Q: What does r²SCAN with HSE06's shift give for amorphous Al0.87Si0.13O1.565 (remark: a learned potential made the glass)?
A: The calculated Tauc bandgap E_g is 5.77 eV and the optical constant n at 633 nm is 1.651.